Computed values

crystal, method, remark, thermochemical threshold at 0 K [eV]
gas-phase dissociative ionization e⁻ + Zn(OiPr) → Zn⁺ + OiPr + 2 e⁻, ωB97M-V//ωB97X-D3(BJ), not checked against measurements, 10.63
gas-phase dissociative electron attachment e⁻ + AuMe(PH3) → Au(PH3)⁻ + CH3, PBE0-D3(BJ)//ωB97X-D3(BJ), not checked against measurements, 1.76
"dissociative electron ionisation of an isolated TaFCl3 molecule into TaFCl2⁺, atomic chlorine and 2 outgoing electrons", ωB97M-V//ωB97X-D3(BJ), not checked against measurements, 12.07
the gas-phase dissociative ionization e⁻ + SeMeCl → SeMe⁺ + Cl + 2 e⁻, B2GP-PLYP-D3(BJ)//ωB97X-D3(BJ), not checked against measurements, 11.35
gas-phase DEA pathway from Hf(CF3)Cl3 to the fragment anion CF3⁻ and its neutral counterpart HfCl3, ωB97M-V//ωB97X-D3(BJ), not checked against measurements, 1.39
gas-phase ion-pair formation e⁻ + WMe4 → WMe3⁺ + CH3⁻ + e⁻, B2GP-PLYP-D3(BJ)//ωB97X-D3(BJ), not checked against measurements; a ground state's spin is unsure, 9.91
the gas-phase dissociative ionization e⁻ + i-Si4H10 → Si(SiH3)3⁺ + H + 2 e⁻, ωB97M-V//ωB97X-D3(BJ), not checked against measurements, 10.73
the gas-phase dissociative ionization e⁻ + Si(tBu)Cl2 → Si(tBu)Cl + Cl⁺ + 2 e⁻, r2SCAN-D4//ωB97X-D3(BJ), not checked against measurements, 16.79